Crystal  Space group  System  Theory  Remark  Bulk defect level (+1/0) above E_v [eV]
SiC  P63mc  Si on C's site at the C core of the basal 90° Shockley partial, 4H polytype, Burgers vector 1/3⟨1-100⟩, line along ⟨11-20⟩, glide plane (0001), core structure: glide set, with the single-period reconstruction, one defect per 12.3 Å of line  HSE06 on r2SCAN geometries  not checked against measurements  0.29